crystal, symmetry, system, lab value, functional, remark, result
ZrSnSi2O8, I-4, +1.5% biaxial strain in the (001) plane, -, MS-B86bl, doubtful, hole eff. mass (directional harmonic avg.) 1.639 m0
C3H3BrN2O3, "P21/m, no. 11", (001)-plane biaxial strain: +0.5%, -, HISS, doubtful, hole eff. mass (directional harmonic avg.) 2.632 m0
ordered NaGaSe0.5Te1.5, "Fmm2, no. 42", (010)-plane biaxial strain: +1.2%, -, DFT (LDA), doubtful: the gap is so narrow that the bands may be inverted, hole eff. mass (directional harmonic avg.) 0.482 m0
silicon carbide, "P3m1, no. 156", "under uniaxial strain of +2% in the [1-100] direction, other dimensions fixed", "SiC (6H, P63mc): hole mass 1 m_e (p-type, Hall measurements)", EV93, -, hole eff. mass (directional harmonic avg.) 0.565 m0; median of the energy distribution of optical transitions 7.465 eV
C10H8N2, "P21/c, no. 14", "under uniaxial strain of +3% in the [001] direction, other dimensions fixed", -, rSCAN, doubtful, hole eff. mass (directional harmonic avg.) 4.360 m0
Cd2PbSeTe2, "P3m1, no. 156", under 0.5 GPa, -, DFT (r2SCAN), -, hole eff. mass (directional harmonic avg.) 0.362 m0
GaCuC4N4, "P-43m, no. 215", -, -, v2-sregTM, doubtful, hole eff. mass (directional harmonic avg.) 5.793 m0
AlAgSTe, "P1, no. 1", "P1-ordered, unlike-pair fraction 58%", -, PBEsol+D3(BJ), doubtful, hole eff. mass (directional harmonic avg.) 0.493 m0
CaIrO3-type magnesium metagermanate, -, (001)-plane biaxial strain: +0.5%, -, DFT (LDA), doubtful, hole eff. mass (directional harmonic avg.) 1.666 m0
C4H7BrINTe2, "Cc, no. 9", -, -, DFT (PBEsol), -, hole eff. mass (directional harmonic avg.) 2.265 m0
ordered CaHf0.5Ti0.5O3, "I4/m, no. 87", under 1.5 GPa, -, hybrid DFT (HSE06), doubtful, hole eff. mass (directional harmonic avg.) 0.730 m0
rubidium chloride, "R3m, no. 160", -, -, DFT (LDA), -, hole eff. mass (directional harmonic avg.) 1.734 m0
Mg3Sb2O8, Cmce, -, -, DFT (PBEsol), doubtful, hole eff. mass (directional harmonic avg.) 2.360 m0
HP1-SiS2, P21/c, -2.4% uniaxial strain along [001], -, vdW-DF-C09, -, hole eff. mass (directional harmonic avg.) 1.175 m0; E(ε) − E(0) 1.980 meV/atom; applied uniaxial stress (σ > 0 for tension) -1.163 GPa
C18H8B2N4O4, "P-1, no. 2", under 3 GPa, -, r2SCAN+rVV10, doubtful, hole eff. mass (directional harmonic avg.) 0.865 m0
RaAs2O6, "P-31m, no. 162", -, -, hybrid DFT (HSE06), doubtful, hole eff. mass (directional harmonic avg.) 1.795 m0
LaCa3NP2, "Immm, no. 71", -, -, DFT (PBEsol), doubtful, hole eff. mass (directional harmonic avg.) 0.476 m0
carbon dioxide, "P42/mnm, no. 136", -, -, r2SCAN+D3(BJ), doubtful, hole eff. mass (directional harmonic avg.) 3.006 m0
C3H6Cl6Si3, "P-1, no. 2", under 2 GPa, -, rev-vdW-DF2, -, hole eff. mass (directional harmonic avg.) 2.718 m0
WMg3N4, "C2/m, no. 12", -, -, DFT (r2SCAN), -, hole eff. mass (directional harmonic avg.) 0.787 m0
MoWN4, P-6m2, "+3% biaxial strain in the (11-20) plane, other dimensions held", -, DFT (r2SCAN), -, hole eff. mass (directional harmonic avg.) 0.450 m0; E(ε) − E(0) 48.85 meV/atom; average in-plane stress (tensile positive) 25.81 GPa
ordered AlAs0.875Sb0.125, "R3, no. 146", -, -, TASK, -, hole eff. mass (directional harmonic avg.) 0.275 m0; median of the energy distribution of optical transitions 4.862 eV
ZrCa5BaO8, "Immm, no. 71", -, -, DFT (PBEsol), doubtful, hole eff. mass (directional harmonic avg.) 0.958 m0
HgSn2Pb2S5, "Cm, no. 8", (001)-plane biaxial strain: +1%, -, DFT (PBEsol), -, hole eff. mass (directional harmonic avg.) 0.241 m0; E(ε) − E(0) 0.922 meV/atom; average in-plane stress (tensile positive) 0.636 GPa
Ga4In3P6As, "R3m, no. 160", (0001)-plane biaxial strain: +1%, -, DFT (r2SCAN), -, hole eff. mass (directional harmonic avg.) 0.195 m0; E(ε) − E(0) 2.650 meV/atom; average in-plane stress (tensile positive) 1.741 GPa
C5RuSe5, C2/c, -, -, r2SCAN+rVV10+SOC, -, hole eff. mass (directional harmonic avg.) 1.065 m0
GaCsBr6, "P1, no. 1", -, -, DFT (PBEsol), doubtful, hole eff. mass (directional harmonic avg.) 2.254 m0
C14H16Cl2N2O6, "P-1, no. 2", -, -, HSE06+D3(BJ), doubtful, hole eff. mass (directional harmonic avg.) 5.258 m0
YHCl2, "P63/mmc, no. 194", "under uniaxial strain of +1% in the [1-100] direction, other dimensions fixed", -, GLLB-SC, -, hole eff. mass (directional harmonic avg.) 3.384 m0
ordered In0.25Al0.75As0.75Sb0.25, "Amm2, no. 38", -, -, mBJ, -, hole eff. mass (directional harmonic avg.) 0.256 m0
YBaLiICl5, "P1, no. 1", constrained to the LiBaBiICl5 lattice, -, DFT (PBEsol), doubtful, hole eff. mass (directional harmonic avg.) 3.806 m0
Ba2HfSe4, I4/mmm, -, -, DFT (PBEsol), doubtful, hole eff. mass (directional harmonic avg.) 0.695 m0